Computed values

HSE06 gives the F-for-O substitution in amorphous Ga-Zn oxide with 1 Ga to every 5 Zn (O site, d(Ga–O) = 1.82, 1.84 Å and d(Zn–O) = 1.98 Å in the defect-free cell) (remark: a learned potential made the glass; not checked against measurements; one site in one model) a Fermi level, counted upwards from the conduction band minimum, at which the ion takes two electrons and parts into a neutral O vacancy and a distant ion (charge +1) of 0.34 eV.
HSE06 predicts that Cl_O in amorphous In-Ga-Zn-O (In:Ga:Zn = 1:3:2) (averaged across sites) (remark: a learned potential made the glass; not checked against measurements) has a Fermi level, counted upwards from the conduction band minimum, at which the ion takes two electrons and parts into a neutral O vacancy and a distant ion (charge +1) of 0.02 eV.
DD-PBE0 predicts that F_O in amorphous In-Ga-Zn-O (In:Ga:Zn = 1:4:1) (O site originally coordinated by three Ga atoms at 1.81, 1.93 and 1.94 Å) (remark: a learned potential made the glass; not checked against measurements; one site in one model) has a Fermi level, counted upwards from the conduction band minimum, at which the ion takes two electrons and parts into a neutral O vacancy and a distant ion (charge +1) of -0.25 eV.
DD-PBE0 predicts that F_O in amorphous In-Ga-Zn-O (In:Ga:Zn = 1:3:6) (O site with Ga–O = 1.84 Å and Zn–O = 1.99, 2.01, 2.07 Å before defect formation) (remark: a learned potential made the glass; not checked against measurements; one site in one model) has a Fermi level, counted upwards from the conduction band minimum, at which the ion takes two electrons and parts into a neutral O vacancy and a distant ion (charge +1) of 0.05 eV.
HSE06 predicts that F_O in amorphous In-Ga-Zn-O (In:Ga:Zn = 2:1:2) (O site, d(Ga–O) = 1.78, 1.91 Å and d(In–O) = 2.15 Å in the defect-free cell) (remark: a learned potential made the glass; not checked against measurements; one site in one model) has a Fermi level, counted upwards from the conduction band minimum, at which the ion takes two electrons and parts into a neutral O vacancy and a distant ion (charge +1) of 0.67 eV.
r2SCAN gives amorphous InGaZnO4 (quenching rate = 3 K/ps) with one O atom replaced by F (fourfold-coordinated O site, originally 1.85 Å from Ga, 1.97 and 2.14 Å from two Zn, 2.21 Å from In) (remark: a learned potential made the glass; not checked against measurements; one site in one model) a Fermi level, counted upwards from the conduction band minimum, at which the ion takes two electrons and parts into a neutral O vacancy and a distant ion (charge +1) of 0.75 eV.
r2SCAN gives the F-for-O substitution in amorphous In-Zn oxide with 1 In to every 2 Zn (O site originally coordinated by two Zn at 1.96 and 2.03 Å and two In at 2.06 and 2.46 Å) (remark: a learned potential made the glass; not checked against measurements; one site in one model) a Fermi level, counted upwards from the conduction band minimum, at which the ion takes two electrons and parts into a neutral O vacancy and a distant ion (charge +1) of 0.80 eV.
HSE06 gives the Cl-for-O substitution in amorphous Ga-Zn oxide with 2 Ga to every 1 Zn (O site originally coordinated by two Ga at 1.85 and 2.03 Å and two Zn at 2.12 and 2.15 Å) (remark: a learned potential made the glass; not checked against measurements; one site in one model) a Fermi level, counted upwards from the conduction band minimum, at which the ion takes two electrons and parts into a neutral O vacancy and a distant ion (charge +1) of 0.37 eV.